Computed values

[r²SCAN] h-MgO (0001) (space group P6_3/mmc), d_slab = 10.6 Å: CBM depth below vacuum = 1.9 eV; vs lab value: MgO (Fm-3m): electron affinity 1.2 eV